Computed values

Within DFT-PBEsol, Y4Al2SnPbSi4 (space group P-1) is found to have a mean distance from Pb to its 12 nearest neighbours of 3.125 Å.